GaAlSbAs in P3m1 was studied in PBE (remark: doubtful: it includes the strain energy of another functional's geometry), where its ΔE$_{mix}$ vs. P3m1 GaAlSb$_{2}$ and P3m1 GaAlAs$_{2}$ equals 18.35 meV per atom.
Ga$_{2}$Al$_{2}$SbAs$_{3}$ in P3m1 was studied in r2SCAN (remark: doubtful: it includes the strain energy of another functional's geometry), where its ΔE$_{mix}$ vs. P3m1 GaAlSb$_{2}$ and P3m1 GaAlAs$_{2}$ equals 19.60 meV per atom.